Simulation summary

Crystal	Space group	System	Method	Voronoi atomic spin population ρ [electrons]
monoclinic HfO2	P21/c	W on Hf's site next to a vacancy of Hf, charge -3, spin 1/2, about C1 symmetry, nucleus: Hf with 7 O at 1.92 to 2.32 Å, 3.98 Å from the atom with the most spin	PBEsol on HSE06 geometries	0.003